Computed values

A chlorine atom occupying an oxygen lattice site complexed with a tantalum atom occupying a zirconium lattice site in m-zirconia (charge -1, spin 1/2, on the O site with 3 Zr at a mean 2.09 Å, about C1 symmetry, nucleus: O with 3 Zr at 2.08 to 2.27 Å and 1 Ta at 2.16 Å, 2.16 Å from the atom with the most spin) was studied in DD-PBE0 on HSE06 geometries (remark: this charge is never the stable one), where its a_iso(¹⁷O) equals 0.33 MHz, its anisotropic ¹⁷O hyperfine coupling constant b (A∥ = a + 2b) equals -4.23 MHz, its ¹⁷O quadrupolar coupling constant C_Q equals -1.89 MHz and its integrated spin magnetization in the atom's Voronoi volume equals 0.041 electrons.